Computed values

At the HSE06 level, Ba$_{2}$IrNiO$_{6}$ [Fm$\bar{3}$m, no. 225] ((001) plane strained biaxially by +2%) (remark: without LO-TO splitting) shows a maximum zone-center phonon frequency (no LO-TO splitting) of 754 cm⁻¹.